Computed values

monoclinic V3ZrBa4O12 (C2)
functional: r²SCAN+U
net magnetization: 0.00 μB per atom

rhombohedral SnLiNa2Br6 (R3)
functional: r²SCAN+rVV10
net magnetization: 0.00 μB per atom